Simulation summary

crystal	symmetry	method	result
beta-KrF2	-	r2SCAN+rVV10	principal EFG component Vzz at the Kr site 158 ×10²¹ V/m²; (Vxx − Vyy)/Vzz at the Kr site 0.02; Kr quadrupolar coupling constant CQ (absolute value) 990 MHz; maximum krypton nuclear quadrupole resonance (NQR) frequency 165 MHz; principal EFG component Vzz at the F site 29.8 ×10²¹ V/m²; (Vxx − Vyy)/Vzz at the F site 0.00
TaW5Mo2	Pbam, no. 55	r²SCAN	principal EFG component Vzz at the Ta site 5.74 ×10²¹ V/m²; (Vxx − Vyy)/Vzz at the Ta site 0.42; Ta quadrupolar coupling constant CQ (absolute value) 440 MHz; maximum tantalum nuclear quadrupole resonance (NQR) frequency 92.5 MHz; principal EFG component Vzz at the Mo site -0.68 ×10²¹ V/m²; (Vxx − Vyy)/Vzz at the Mo site 0.54
RbPuTe4	P4/nbm, no. 125	r2SCAN+rVV10	principal EFG component Vzz at the Rb site -1.80 ×10²¹ V/m²; (Vxx − Vyy)/Vzz at the Rb site 0.01; Rb quadrupolar coupling constant CQ (absolute value) 5.82 MHz; maximum rubidium nuclear quadrupole resonance (NQR) frequency 2.91 MHz; principal EFG component Vzz at the Te site 70.8 ×10²¹ V/m²; (Vxx − Vyy)/Vzz at the Te site 0.24
Ag3PuCl2F6	C2/m, no. 12	r2SCAN+U	principal EFG component Vzz at the Cl site -9.69 ×10²¹ V/m²; (Vxx − Vyy)/Vzz at the Cl site 0.74; Cl quadrupolar coupling constant CQ (absolute value) 19.1 MHz; maximum chlorine nuclear quadrupole resonance (NQR) frequency 10.4 MHz